| Compound | Space group | Case | Method | Result |
|---|---|---|---|---|
| NaMgBi | P4/nmm | - | PET-MAD-S 1.6 (machine-learned potential) | polycrystalline shear modulus in the Voigt-Reuss-Hill approximation 18.14 GPa; Young's modulus E in the Hill approximation 44.56 GPa; elastic tensor component C11 59.65 GPa; elastic tensor component C12 5.44 GPa; elastic tensor component C13 15.41 GPa; elastic tensor component C33 54.23 GPa |
| orthorhombic TiSiS2 | Pmm2 | +1% uniaxial strain along [100] | LDA | density of states at the Fermi level 0.195 states/eV per atom; mean Fermi velocity ⟨v_F⟩ 4.293 10⁵ m/s; uniaxial normal stress (compression negative) 1.237 GPa |